anion-doped polar o-Hf0.5Zr0.5O2 with 3.12% of the anion sites occupied by N and 1.56% of the O sites vacant as charge compensation ((111) film, ε_xx = ε_yy = -2%, single SQS cell (Hf16Zr16O61N2)) was studied in r2SCAN+rVV10, where its average QTAIM atomic charge of Hf equals 2.71 e, its average QTAIM atomic charge of Zr equals 2.67 e, its average QTAIM atomic charge of O equals -1.35 e and its average QTAIM atomic charge of N equals -1.71 e. Within DFT (r2SCAN), HfB2 (hafnium diboride) [P6/mmm, No. 191] is found to have an average Bader atomic charge, Hf of 1.64 e and an average Bader atomic charge, B of -0.82 e. Within r2SCAN+rVV10, ZnO (wurtzite), Hf content 4.17% of cation sites, compensating cation vacancies 4.17% of cation sites (zero pressure, one Zn44Hf2O48 SQS) is found to have an average QTAIM atomic charge of Hf of 2.58 e. antipolar orthorhombic (Pbca) Hf0.5Zr0.5O2 with Se on 6.25% of the anion sites (zero pressure, one Hf16Zr16O60Se4 SQS) was studied in r2SCAN+rVV10 (remark: the antipolar phase is strongly distorted), where its average QTAIM atomic charge of Hf equals 2.70 e, its average QTAIM atomic charge of Zr equals 2.62 e, its average QTAIM atomic charge of O equals -1.35 e and its average QTAIM atomic charge of Se equals -1.05 e.